Simulation summary

At the r²SCAN with HSE06 band edges level, lithium at the silicon position in alpha-quartz SiO2 in P3221, #154 (remark: not converged with the cell's size; the host's gap may be too narrow; the carriers probably lie mostly on the host's atoms) shows a transition level above valence band (+3/+2) of 1.37 eV and a transition level below conduction band (+3/+2) of 6.42 eV.